[r²SCAN] Co3Cu2 (Cm, #8), neutral Co vacancy (V_Co) (site 5 of 6), 30-atom simulation cell: density of states within about 0.4 eV of the Fermi level = 0.739 states/eV per atom, spin polarisation near the Fermi level = -62.72 %, net spin moment of the cell = 31.79 μB, largest spin moment on one atom = 1.977 μB
[HSE] LaRh2O6 (P-31m, #162): density of states within about 0.4 eV of the Fermi level = 0.184 states/eV per atom, spin polarisation near the Fermi level = -99.71 %, largest spin moment on one atom = 0.784 μB
[r²SCAN] SnSi7GeC (Cm, #8): density of states within about 0.4 eV of the Fermi level = 0.084 states/eV per atom, shear modulus (Hill average) = 63.91 GPa, Young's modulus (Hill average) = 156.7 GPa, energy of mixing from SnSi8C and SnGe8C in the Cm structure = -9.322 meV/atom, Poisson's ratio (Hill average) = 0.226, Vickers hardness (empirical estimate) = 9.650 GPa
[DFT-LDA] Ag3Cu2Al3 (P3m1, #156), neutral Cu vacancy (V_Cu) (next to 3 Ag and 9 Cu), 32-atom simulation cell: density of states within about 0.4 eV of the Fermi level = 0.297 states/eV per atom
[PBEsol+SOC] KCeSe4 (P4/nbm): density of states within about 0.4 eV of the Fermi level = 1.295 states/eV per atom
[HSE] Hf4SiC2 (Cmcm, #63): density of states within about 0.4 eV of the Fermi level = 0.295 states/eV per atom
[DFT-LDA] TiTaIr2 (P4/mmm, #123): density of states within about 0.4 eV of the Fermi level = 0.627 states/eV per atom
[DFT-LDA] Ta2Co (I4/mcm), Au substituting for Co, 1 in 8: density of states within about 0.4 eV of the Fermi level = 0.919 states/eV per atom
[OFR2] RuCo2NiAl4 (P4/mmm), neutral Ru vacancy, 32-atom cell: density of states within about 0.4 eV of the Fermi level = 0.516 states/eV per atom
[optB88-vdW] fluorite-type CoSi2 (Fm-3m): density of states within about 0.4 eV of the Fermi level = 0.382 states/eV per atom
[HSE] Rh2PtIn (I4/mmm, #139): density of states within about 0.4 eV of the Fermi level = 0.792 states/eV per atom
[HSE06+D3(BJ)] NbSn2S3Se3 (P3m1): density of states within about 0.4 eV of the Fermi level = 0.169 states/eV per atom